When Sc6MgZn5 in Immm is calculated with r²SCAN, the volume is 19.1 Å³ per atom.

We ran r²SCAN on Mo6 Nb2 V1 W3 in Immm and found that its ε_1 at 633 nm is -2.6 and its ε_2 at 633 nm is 28.

We ran r²SCAN on BaSr2Pd9 in R-3m (remark: metallic, and in good metals electrons carry most of the heat) and found that its Pugh's ratio B/G is 2.95, its v_l is 4.05 km/s, its transverse wave speed c_T is 1.96 km/s, its average sound velocity is 2.20 km/s, its Debye temperature θ_D is 242 K and its minimum phonon thermal conductivity is 0.61 W/(m K).

We ran r²SCAN on C15 ScCo₂ and found that its interband imaginary permittivity ε″ at 3 eV is 13 and its interband imaginary permittivity ε″ at 5 eV is 8.1.

We ran r²SCAN + spin-orbit coupling on CaAgAs in Pnma and found that its r2SCAN band gap with spin-orbit coupling is 0.20 eV.

When Ir2 Ni2 Rh1 in P3̄m1 is calculated with r²SCAN, the magnetic polarization J is 0.29 T and the electron spin polarisation at ε_F is -14 %.

When As4 Ca3 Cu3 O16 in P2₁/c is calculated with HSE06, the calculated band gap E_g is 4.02 eV.

We ran r²SCAN+U+rVV10 on Br8 Cu2 Hf1 K1 in P1̄ and found that its VBM-referenced center of mass of the occupied Br 4p partial DOS is -2.27 eV.